Simulation summary

DFT (r2SCAN) gives polar orthorhombic (Pca21) HfO2 with Sr on 3.12% of the cation sites and compensating vacancies on 1.56% of the O sites ((111) film at -3% biaxial strain, one quasi-random Hf31SrO63 cell, lowest unconstrained path found for polarization reversal in 32 formula units) (remark: not checked against measurements; the path passes a structure below both polar states) a switching barrier E_b of 23.2 meV per formula unit.

r2SCAN-D4//PBE0-D3(BJ) gives the gas-phase reaction InH2(NiPr2) → InH + HNiPr2 (remark: not checked against measurements) a ΔrH(298 K) of 26.2 kJ/mol.

ωB97X-D3(BJ) predicts that gaseous HfCp(OMe)2⁻ (singlet, anion of: (cyclopentadienyl)dimethoxohafnium) (remark: more diffuse functions might bind the anion more; the ion is at best metastable) has a zero-point energy of 4.478 eV.

HSE06 on r2SCAN+rVV10 geometries predicts that Gd in place of Hf paired with a vacancy of O at the 180° domain wall on (010) in polar orthorhombic (Pca21) Hf0.5Zr0.5O2 (with the tetragonal pattern kept and the polar layers in register, cations ordered in planes that alternate along c, charge +1, defect at (0, 0, 0) and (0.25, -0.25, 0.25) of the non-polar parent's cell, 3-fold O site, one defect per 53 Å² of wall, wall moving with oxygen staying in its cation tetrahedron) (remark: not checked against measurements) has a ΔE‡ for motion of the undefected domain wall, same area of wall of 0.145 eV.